Ta2Ga2C in P-3m1; r²SCAN; formation energy: -0.32 eV/atom
Ag16In15CmSe16S16 in P2, monoclinic; r2SCAN+rVV10; formation energy: -0.56 eV/atom
Ag8Cu8Al15TcS32 in P-4, tetragonal; r²SCAN; formation energy: -0.85 eV/atom
Sc4In2O9 in P-3c1, trigonal; r²SCAN; formation energy: -3.15 eV/atom